According to r2SCAN, W₂MoN₃ (P4/mmm) (face: (0 0 1), rich: N) has a γ_(001) (most stable termination, N-rich limit) of 2.07 J/m² and a work function of the energetically preferred (001) termination in the nitrogen-rich limit of 3.46 eV.

According to r2SCAN, HfRe₃N₆ (P6₃/mcm) (face: (0 0 1), rich: N) has a γ_(001) (most stable termination, N-rich limit) of 0.93 J/m².